Computed values

- SrHF (#189): optB86b-vdW formation energy from the elements -2.35 eV atom⁻¹
- PtTe (#166): r²SCAN Fermi velocity (RMS average) 8.74 10⁵ m/s, r2SCAN mean in-plane plasma frequency ω_p,∥ 6.83 eV
- LaAgCd (P-6m2), wavelength: 633, thickness: 10: r²SCAN CIE 1976 colour parameter b* 14, metric chroma (C*) 14, solar absorption efficiency of a flat surface 34 %, light transmittance τ_v of a layer of thickness 10 nm under daylight illumination 38 %, hyperbolic bandwidth 0.00 eV, polarised reflectance contrast ΔR at 633 nm 5 points
- CaHf(BO₃)₂ (#148): PBEsol formation energy from the elements -3.01 eV atom⁻¹
- Li₃Y₄Ir₂I₆ (#6): r2SCAN+rVV10 formation energy from the elements -1.23 eV atom⁻¹
- LuAlF₆ (#148), gap: HSE06, wavelength: 589, thickness: 500: r2SCAN with independent particles and HSE06's gap, where absorption reaches 1 per μm (remark: by direct transitions alone, 0.12 eV above the indirect gap) photon energy at which the absorption coefficient reaches 1 μm⁻¹ 9.89 eV
- rock-salt YSe: r²SCAN calculated density 5.84 g/cm³, E_hull (compound itself excluded from the hull) -27 meV per atom, energy of cohesion 5.33 eV atom⁻¹, total DOS at the Fermi energy 0.50 per eV per atom
- BaCaRh₂H₅ (#123): a learned potential, on a structure that the potential relaxed and DFT didn't equilibrium volume V_0 from ML force field relaxation only (no DFT relaxation) 11.68 Å3/atom, energy of formation ΔE_f from a machine-learned interatomic potential at the geometry optimized with that potential rather than DFT -0.479 eV atom⁻¹, machine-learned force field energy above the hull of competing phases (MLFF-optimised geometry, not optimised by DFT) 67 meV per atom
- PdSiS (#29): r²SCAN calculated density 5.61 g/cm³, E_hull (compound itself excluded from the hull) 154 meV per atom, energy of cohesion 4.47 eV atom⁻¹
- NaAlSi (#129): r²SCAN calculated density 2.10 g/cm³, total DOS at the Fermi energy 0.12 per eV per atom
- SrZnF4 (I41/a): HSE06 theoretical smallest direct gap 7.50 eV, calculated density 4.31 g/cm³, E_hull (compound itself excluded from the hull) 4 meV per atom
- MgRhCuSn (#216): r2SCAN+rVV10 hyperbolic bandwidth 0.00 eV, metric chroma (C*) 15, L* 65, CIELAB a* -4, CIE 1976 colour parameter b* -14, minimum principal-axis plasma energy ħω_p,min 6.91 eV
- Rb₃BP₂ (#15): r2SCAN+rVV10 calculated density 2.87 g/cm³, E_hull (compound itself excluded from the hull) -120 meV per atom, energy of cohesion 3.19 eV atom⁻¹
- KBH₄ (#186): r²SCAN formation energy from the elements -0.44 eV atom⁻¹; vs measured: KBH4 (Fm-3m): formation enthalpy = -227.4 kJ/mol (298 K)
- PaRu (#63): PBEsol, at 300 K with vibrations mean atomic volume at T = 300 K from the PBEsol functional with lattice vibrations 20.12 Å3/atom
- Th₂Si(P₂O₇)₃ (#165): r²SCAN calculated density 3.67 g/cm³, E_hull (compound itself excluded from the hull) 27 meV per atom, energy of cohesion 6.02 eV atom⁻¹